{"formula": "clean Si(100)-p(2×2) with buckled dimers", "case": "band of the symmetric C-H stretch of CH3 bonded to N (the lower in wavenumber of 2 such; 3 modes per cell) at the reacting site after the step Hf(NEtMe)4 → Hf(NEtMe)3* + NEtMe*, simulation cell of 1.2 nm²", "xc": "rev-vdW-DF2", "remark": "the product may have lower forms", "mean bond length ⟨r⟩ of the stretching bonds [Å]": 1.110}
{"formula": "α-cristobalite SiO2(101) with 4.9 single silanols per nm²", "case": "band of the O-H stretch of OH bonded to Hf and Si (one mode per cell) at the reacting site before the step Hf-O-H* + SiH3(NiPr2) → Hf-O-SiH3* + HNiPr2 (earlier: HfCl4 binds at O-H and loses Cl as HCl, then H2O replaces the grafted group's Cl with OH, releasing HCl (three times)), 1.6 nm² cell", "xc": "PBEsol", "mean bond length ⟨r⟩ of the stretching bonds [Å]": 0.982}